First-principles data

At the HSE level, C substituting for N (next to 1 Al) in In3AlN3P [P3m1] (1 in 12) shows a density of electronic states g(E) within roughly 0.4 eV on either side of the Fermi level of 0.057 states/eV per atom.
At the GGA-PBEsol level, neutral antisite tellurium on the sulfur sublattice (Te_S) (site 3 of 3) in Cd3Hg3S5Te [Cm, monoclinic] (calculated in a cell of 36 atoms) shows a calculated highest occupied to lowest unoccupied eigenvalue gap of 0.138 eV.
At the HSE level, Al2SiTe [I-42d, tetragonal] shows a lattice parameter a of 5.951 Å, a c-axis lattice parameter of 11.91 Å, a D_calc of 3.303 g/cm³, a mean nearest-neighbour distance of 2.509 Å and a minimum interatomic distance of 2.432 Å.
At the LDA level, the TiCo2Al3 (110) surface [P4/mmm, tetragonal] (6.0 Å slab) shows a calculated band gap E_g of 0.0 eV.
According to r²SCAN, Y3InS [Cmcm, orthorhombic] has a formation energy of -1.3 eV per atom.
At the LDA level, a neutral F vacancy (next to 1 La and 1 Mn) in LaMnF5 [C2/c] (28-atom cell) (remark: not the ground state) shows a max. atomic spin moment m_s of 4.865 μB.
According to vdW-DF3-opt1, the Tl4InBr5 (100) surface [I4/m, tetragonal] (10.3 Å slab) has a CBM depth below vacuum of 3.1 eV.
According to GGA-PBEsol, Ba3Au3In6Si2Ge [Fmm2, orthorhombic] has a formation energy of -0.5 eV per atom.
According to PBEsol+DMFT, a neutral missing carbon atom (v_C) (next to 3 Nb and 3 Ti) in NbTi2C3 [P-3m1, trigonal] (calculated in a cell of 24 atoms) has a largest paramagnetic-state d-shell local moment at long times of 0.071 μB and a largest equal-time local magnetic moment of any d shell of 1.657 μB.
At the r2SCAN+rVV10 level, the IrRhCoAl3 (110) surface [P4mm, tetragonal] (6.2 Å slab) shows a density of electronic states g(E) within roughly 0.2 eV on either side of the Fermi level of 0.441 states/eV per atom, a spin polarization around the Fermi energy of -9.84 % and a max. atomic spin moment m_s of 1.143 μB.
According to PET-MAD-S 1.6 (machine-learned potential), the CaMgAuAl (110) surface [C2/m, monoclinic] (8.1 Å slab) has a surface formation energy of 1.1 J m-2.
According to r2SCAN+D4, the ordered Cd0.25Zn0.75S0.5Se0.5 (010) surface [Cm, monoclinic] (9.9 Å slab) has an IP of 6.1 eV.